{"compound": "polar orthorhombic hafnium dioxide", "space_group": "Pca21", "system": "defect pair of a carbon substitutional on oxygen and a magnesium substitutional on hafnium, charge +1, spin 1/2, on the O site with 3 Hf at a mean 2.10 Å, about C1 symmetry, nucleus: O with 1 C at 1.41 Å, 2 Hf at 2.16 to 2.32 Å and 1 Mg at 2.34 Å, 1.41 Å from the atom with the most spin", "method": "PBEsol on HSE06 geometries", "remark": "the electron may be partly the host's own", "¹⁷O A_iso [MHz]": -5.19, "axial component of the ¹⁷O hyperfine tensor, (A∥ − A_iso)/2 [MHz]": -13.6, "¹⁷O quadrupolar coupling constant CQ [MHz]": -7.19, "Voronoi spin population of the atom [electrons]": 0.084}
{"compound": "alpha-aluminium oxide", "space_group": "R-3c", "system": "defect pair of a germanium substitutional on aluminum and a nitrogen substitutional on oxygen, charge -1, spin 1/2, about C1 symmetry, nucleus: O with 3 Al at 1.79 to 1.91 Å, 2.39 Å from the atom with the most spin", "method": "DD-PBE0 on HSE06 geometries", "remark": "this charge is never the stable one", "¹⁷O A_iso [MHz]": -85.8, "axial component of the ¹⁷O hyperfine tensor, (A∥ − A_iso)/2 [MHz]": -14.2, "¹⁷O quadrupolar coupling constant CQ [MHz]": 2.78, "Voronoi spin population of the atom [electrons]": 0.096}